DFT results

Compound, Case, Functional, Remark, Initial-state contribution to the O 1s binding energy shift from the average over O atoms in the defect-free film [eV], Initial-state O 1s core-level shift (CLS) from the same atom's binding energy in the pristine structure [eV]
InGaZnO4 in a low-density amorphous state at 4.75 g/cm³, "O atom (neighbours Ga at 1.81 Å (which has 3 O), Ga at 1.91 Å (4 O), In at 2.22 Å (5 O); 3.14 Å from the defect) at an O vacancy (charge +2; the missing O was bonded to 1 In and 1 Ga; nearest metals In at 2.4 Å, Ga at 2.5 Å, In at 3.0 Å, Ga at 3.3 Å and Zn at 3.3 Å)", r²SCAN, "not checked against measurements; a learned potential made the glass; includes a lasting rearrangement of the glass; without the cell's charged background, about 0.2 eV higher per unit of positive charge; with the core hole its sign may differ", 0.96, 0.90